Calculated properties

[HSE06] gold mercury indium sulfide AuHg2InS4 (Pmn21, orthorhombic): calculated band-gap energy = 1.62 eV